Calculated properties

The reaction NiCp2 → NiC10H10* (in which the surface's Si-Si bond parts; NiCp2 = bis(cyclopentadienyl)nickel) on Si(100)-(2×1), with one H on each dimer atom (1.18 nm² cell, gas at 10 Pa) was studied in transition-state theory on HSE06-D3(BJ)//r2SCAN+rVV10 (remark: r2SCAN+rVV10 missed its lab check on sticking probabilities; a spin crossing wasn't calculated; its electronic state is in doubt; with estimated vibrations), where its base-10 logarithm of the per-site net rate in s⁻¹ at 150 °C, assuming no competing reactions equals -19.0, its base-10 logarithm of the per-site net rate in s⁻¹ at 250 °C, assuming no competing reactions equals -15.4, its base-10 logarithm of the per-site net rate in s⁻¹ at 350 °C, assuming no competing reactions equals -13.0 and its base-10 logarithm of the per-site net rate in s⁻¹ at 450 °C, assuming no competing reactions equals -11.4.
Tricarbonyl(2,3-dimethylbutadiene)ruthenium adsorbed on Ru(0001) with 1 ML of H in fcc hollow sites (1.01 nm² of surface per supercell) was studied in transition-state theory on r2SCAN+rVV10 (remark: not checked against measurements; another reaction may be faster), where its kB T² d ln k_des/dT for molecular desorption at 250 °C equals 0.59 eV, its log10 of the desorption prefactor of the molecularly adsorbed species in s⁻¹ at 250 °C equals 17.4, its common logarithm of k_des in s⁻¹ for the molecularly adsorbed species leaving intact at 150 °C equals 10.4, its common logarithm of k_des in s⁻¹ for the molecularly adsorbed species leaving intact at 250 °C equals 11.7 and its common logarithm of k_des in s⁻¹ for the molecularly adsorbed species leaving intact at 350 °C equals 12.6.
A full inhibitor layer of (dimethylamino)dimethyl(3,3,3-trifluoropropyl)silane (bound by SiMe2(C2H4CF3)(NMe2) + H* → SiC5H10F3* + C2H7N) on non-crystalline HfO₂ with 6.7 surface OH groups per square nanometer (1.19 nm² slab cell, inhibitor loading 1.7 molecules/nm²) was studied in ωB97M-V//r2SCAN+rVV10 (remark: r2SCAN+rVV10 missed its lab check on layers' densities and losses; one patch of a glass that a learned potential made), where its mean ΔEr per molecule equals -1.38 eV.
Bis(cyclopentadienyl)dimethylhafnium adsorbed on a full inhibitor layer of aniline (bound by aniline → C6H6N* + ½ H2; 2.7 per nm²), less one molecule per cell, on bare W(110) (1.48 nm² cell) was studied in r2SCAN+rVV10, where its minimum interatomic distance between C of the adsorbed molecule and H of the inhibitor layer equals 2.26 Å, its z(Hf, precursor) − z(top heavy atom, undisturbed layer) equals 2.9 Å and its Bader charge of the adsorbate equals -0.07 e.